According to r2SCAN+rVV10, triclinic vanadium tungsten molybdenum oxide V2W8Mo2O35 in P-1 has a shear modulus of 65 GPa and a modulus of elasticity of 170 GPa.
According to r²SCAN, cubic Li-La-Cu-Al compound LiLaCuAl in F-43m has a shear modulus of 23 GPa and a modulus of elasticity of 62 GPa.
According to r²SCAN, orthorhombic ZrTaBC in Cmcm has a shear modulus of 169 GPa and a modulus of elasticity of 415 GPa.
At the r²SCAN level, tetragonal Fe-Ta-Al compound Fe2TaAl in I4/mmm shows a shear modulus of 160 GPa and a modulus of elasticity of 393 GPa.